Calculations on neutral In–Sb bond hydrolysis in InCl2(H2O)–SbH2 (InSb cluster model) in water (pure-water hydrolysis, 3 explicit water molecules added) with ωB97M-V/SMD//B3LYP-D4 (remark: this method missed its lab check; includes the metal's uptake of water; the metal may hold too few waters) yield a G_rel of the reactant complex (RC) at 25 °C, with the infinitely separated reactants set to zero of 3.0 kJ/mol, a Gibbs free energy of the first transition state (H transfer) relative to the separated reactants at 25 °C of 123.1 kJ/mol, a G(intermediate) − G(separated reactants) at 25 °C (bond intact, no new metal-bound group other than water) of 71.7 kJ/mol, a Gibbs energy at 25 °C of the second transition state, where the indium–antimony bond breaks, referenced to infinitely separated reactants of 72.6 kJ/mol and a Gibbs free energy of the product complex relative to the separated reactants at 25 °C of 66.4 kJ/mol.
Calculations on an O atom (neighbours In at 2.11 Å (which has 5 O), In at 2.11 Å (6 O), In at 2.14 Å (4 O); 2.98 Å from the defect) at an O vacancy (charge +1; the missing O was bonded to 3 In; nearest metals In at 1.9 Å, In at 2.2 Å, In at 2.3 Å, Ga at 3.0 Å and Zn at 3.1 Å) in amorphous In-Ga-Zn-O (In:Ga:Zn = 4:2:3) with LAK on r2SCAN geometries (remark: not checked against measurements; a learned potential made the glass; it may ionize in a larger cell; this form is never the stable one in HSE06) yield an A_iso(¹⁷O) of -55.1 MHz, a ¹⁷O hyperfine tensor eigenvalue closest to zero of -45.3 MHz, a principal value of A(¹⁷O) with the second-largest magnitude of -46.0 MHz and a largest-magnitude principal value of the ¹⁷O hyperfine tensor of -74.1 MHz.
Calculations on the NH3-assisted Si-O hydrolysis step in aqueous etching of SiO2 (modeled by the SiF3-OSiH3 cluster) (3 extra explicit H2O, [etchant] = 1 M, associative pathway) with LC-ωPBE-D3(BJ)/SMD//B3LYP-D4 (remark: this method missed its lab check; in ωB97M-V/SMD it lies below a neighboring minimum, so is no barrier from that side) yield a free energy of the second transition state (2 hydrogen transfers) with respect to the isolated reactants at 25 °C of -1.4 kJ/mol and a free-energy difference at 25 °C (fifth transition state, with Si–O cleavage, minus separated reactants) of 0.9 kJ/mol.
Calculations on the exchange reaction Rh(CH2CHCH2)3(g) + AlH(CH3)2(g) → RhH(CH2CHCH2)2(g) + Al(CH2CHCH2)(CH3)2(g) with PW6B95-D3(BJ)//ωB97X-D3(BJ) (remark: not checked against measurements) yield a relative enthalpy ΔH of the singlet TS in step 1 of 2 at 298 K (separated reactants as zero) of 0.5 kJ/mol.
Calculations on a C atom (in C5H5; bonded to H and 2 C, and to Rh of the surface; one of 5 alike) of reacted MgCp2 (split into C5H5Mg (on Rh) and C5H5 (on Rh)) on adsorbate-free Rh(111) (adsorption density 1.01 nm⁻²) with PBEsol ΔSCF on r2SCAN+rVV10 geometries (remark: not checked against measurements; other products may be lower) yield a core-level C 1s binding-energy shift (relative to C bonded to H, 2 C and Mg in gaseous MgCp2, after adding the adsorbate-free surface's work function) of -0.61 eV.
Calculations on the point defect Vac_O in rutile titanium dioxide (P42/mnm) (charge +1, spin 1/2, about Cs symmetry, nucleus: O with 3 Ti at 1.87 to 2.05 Å, 2.05 Å from the atom with the most spin) with HSE06 hybrid DFT (remark: the defect's images may have set the spin's place; its structure isn't quite that of the measured centre) yield a net p-electron spin within the atom's projector augmented-wave sphere of -0.008 electrons.
With ωB97X-D3(BJ), we obtain for the gas-phase ligand exchange PtF6 + Al(CH3)3 → Pt(CH3)F5 + Al(CH3)2F (remark: a species has a lower, rearranged form; a species is a high-lying triplet, not what would really form) a length of the newly formed Pt–C bond in the first product of 2.07 Å, a BO_Mayer(Pt–C) of the new bond in product 1 of 0.87 and a Hirshfeld charge q(Pt) in the first product of 0.90 e.
With DD-PBE0 on HSE06 geometries, we obtain for the point defect Al_Sn in tetragonal rutile tin dioxide (charge +1, spin 1, about C1 symmetry, nucleus: Sn with 6 O at 2.06 to 2.11 Å, 3.64 Å from the atom with the most spin, mean of 2 alike) a net unpaired spin inside the atomic Voronoi polyhedron of -0.001 electrons.
With r2SCAN+rVV10//rev-vdW-DF2, we obtain for the reaction Ti(C2H5)Br3* → TiBr3* + C2H5* on Al-terminated Al3Ti(110) (remark: the same calculation in rev-vdW-DF2 missed its lab check) a transition-state energy relative to the adsorbed reactant of 0.45 eV.
With rev-vdW-DF2, we obtain for 3R-stacked bilayer MoS2 (AbA BcB) (sites labeled bottom to top, uppercase for anions and lowercase for cations) (remark: not checked against measurements) a valence band maximum with respect to the top-surface vacuum level of -5.738 eV and an E_CBM − E_vac (top side) of -4.472 eV.
Calculations on bis(ethylcyclopentadienyl)ruthenium adsorbed on a full inhibitor layer of acetylacetone (enol) (bound by Hacac + OH* → C5H7O2* + H2O; 3.1 per nm²), less one molecule per cell, on amorphous Ta2O5 with 4.7 OH per 100 Å² of surface (in-plane cell area 1.27 nm², pressure of the gas 10 Pa) with transition-state theory on optB88-vdW//r2SCAN+rVV10 (remark: not checked against measurements; one patch of a glass that a learned potential made; the slab has a lower form; with estimated vibrations) yield a log10 of the equilibrium site occupancy (fraction of sites) by the intact molecule at 250 °C, neglecting reactions of -2.0.
Calculations on interstitial N in Al3V (I4/mmm) (D022 structure) with r2SCAN + defect scattering theory (remark: not checked against measurements; only the initial slope, as a whole at.% may add far less; may not be converged with the cell's size) yield an average residual resistivity per at.% over crystal directions, dilute limit of 501 μΩ cm per at.%, a residual resistivity increase per at.% of defects along [100], dilute limit of 565 μΩ cm per at.% and a specific residual resistivity along the c axis (dilute limit) of 372 μΩ cm per at.%.
Calculations on an O atom (bonded to 3 In and 1 Ga; 3.04 Å from the defect) at an O vacancy (charge +2; the missing O was bonded to 1 In and 2 Ga; nearest metals Ga at 2.1 Å, In at 2.4 Å, Ga at 2.6 Å, In at 3.3 Å and In at 3.3 Å) in amorphous indium-gallium oxide (2:1 In:Ga) with LAK on r2SCAN geometries (remark: such values missed their lab check; a learned potential made the glass; the sign means little, as η is near 1) yield an oxygen-17 quadrupolar coupling C_Q of -2.24 MHz.
Calculations on the point defect Mn_Si in beta-silicon nitride (charge +1, spin 1, about Cs symmetry, nucleus: N with 2 Si at 1.75 to 1.76 Å and 1 Mn at 1.78 Å, 1.78 Å from the atom with the most spin, mean of 2 alike) with HSE06 hybrid DFT yield a net p-electron spin within the atom's projector augmented-wave sphere of 0.003 electrons.
Calculations on the etch step CH3Cl(g) → CH3 (on 1 O) + Cl (on 1 Hf) (CH3Cl breaking its C-Cl bond) on bare a-HfO2 slab (1.19 nm² surface cell) with RPBE//r2SCAN+rVV10 (remark: not checked against measurements; one patch of a glass that a learned potential made) yield a pre-reaction adsorption energy, negative for a bound state of -0.31 eV and a reaction energy ΔEr from the isolated reactants to the product of -0.63 eV.
With CCSD(T)//ωB97X-D3(BJ), we obtain for electron-impact dissociative attachment of PO2F gas forming POF and O⁻ (remark: not checked against measurements) a 0 K thermochemical threshold energy of 3.27 eV.
Calculations on an O atom (bonded to 4 Zn at 1.89 to 2.08 Å) in amorphous In-Ga-Zn-O (In:Ga:Zn = 1:1:4) (quenched structure 2, no defects) with LAK on r2SCAN geometries (remark: such values missed their lab check; a learned potential made the glass) yield an oxygen-17 quadrupolar coupling C_Q of -0.97 MHz.
With harmonic transition-state theory on optB88-vdW//rev-vdW-DF2, we obtain for Ta(CH3O)3(NH3)(ads) → Ta(CH3O)3(NH2)(ads) + H(ads) on ε-TaN(10-11) (N termination) (remark: the same calculation in rev-vdW-DF2 missed its lab check on barriers) a log10(k1/s⁻¹), forward step, T = 200 °C of 11.0, a log10(k1/s⁻¹), forward step, T = 300 °C of 11.6, a log10(k1/s⁻¹), forward step, T = 400 °C of 12.0 and a 300 °C reverse rate constant per site at unit coverages, log10(k/s⁻¹) of -4.9.
Calculations on the reaction HCl(g) → HCl(surface, split or whole) on initially clean MgO(100) with 8.5 adsorbed HCl molecules per nm² (1.41 nm² surface cell) with RPBE//r2SCAN+rVV10 (remark: not checked against measurements; a rebuilt layer, which a real surface needn't reach) yield a coverage-averaged reaction energy, 0 → this coverage of -0.86 eV and a mean ΔE_rxn from 5.7 nm⁻² up to this coverage of -1.09 eV.
With r2SCAN+rVV10, we obtain for a shorted capacitor of tetragonal (P4mm) KNbO3 (001) between Ir(001) electrodes (17 cation planes thick, ending in KO, fcc Ir strained to fit the film, abrupt single-domain model, planes counted from the interface that the polarization points away from) (remark: not checked against measurements) an average cation Bader charge in cation layer 1 of 0.78 e, an average cation Bader charge in cation layer 2 of 2.82 e, an average cation Bader charge in cation layer 3 of 0.83 e, an average cation Bader charge in cation layer 4 of 2.86 e, an average cation Bader charge in cation layer 5 of 0.83 e and an average cation Bader charge in cation layer 6 of 2.86 e.
Calculations on splitting of Ni(CO)4* into Ni(CO)3* + CO* on the mixed nickel/silicon-terminated NiSi(111) surface with harmonic transition-state theory on RPBE//rev-vdW-DF2 yield a 300 °C reverse rate constant per site at unit coverages, log10(k/s⁻¹) of 1.4 and a log10 of the reactive sticking coefficient at 300 °C of -11.9.
Calculations on the gas-phase reaction SeH(OH) → Se + H2O with CCSD(T)//PBE0-D3(BJ) (remark: not checked against measurements; the products need a change of spin) yield a single-step barrier height in enthalpy at 298 K of 172.4 kJ/mol.
Calculations on a C atom (in C4H9S; bonded to 2 H and 2 C; one of 2 alike) of reacted BuSH (split into C4H9S (on Mo) and H (on Mo)) on O(2×1)/Mo(110) with threefold-hollow adsorption at θ_O = 0.5 (adsorption density 0.89 nm⁻²) with PBEsol ΔSCF on r2SCAN+rVV10 geometries (remark: its lab check passed, but had no case like this; other products may be lower; the hole is probably overscreened in this small cell) yield a C 1s BE (vs. EF, one-point calibration to experiment) of 284.71 eV.
With ωB97X-D3(BJ), we obtain for the gas-phase reaction Si(CH3)2(N(CH3)2)2 + B(OH)(OSiH3)2 → Si(CH3)2(N(CH3)2)(OB(OSiH3)2) + HN(CH3)2 (second reactant: a molecular model of boron's hydroxyl; surface modeled: silica) an entropy of the singlet transition state relative to the separated reactants at 298 K and 1 bar of -204.0 J/(mol K) and a ΔZPE‡ (singlet, relative to separated reactants) of 11.7 kJ/mol.